Simulation summary

## orthorhombic PtNiGeSi (space group Pmn2$_{1}$)
MACE-MPA-0 (machine-learned potential) results
lowest optical-branch frequency at the BZ center (negative for an imaginary mode): 64.37 1/cm

## monoclinic Hf$_{2}$Ti$_{2}$AuZn (space group Cm)
PW91 results
density of electronic states g(E) within roughly 0.4 eV on either side of the Fermi level: 0.748 states/eV per atom
alloy formation enthalpy from the C2/m parent compounds Hf$_{4}$AuZn and Ti$_{4}$AuZn: 10.74 meV per atom